DFT results

| formula | method | remark | E − E_rutile [meV per atom] |
|---|---|---|---|
| orthorhombic CaH2 | DFT-LDA | - | -185.7 |
| fluorite-type BiO2 | rSCAN | doubtful: it includes the strain energy of another functional's geometry | 76.45 |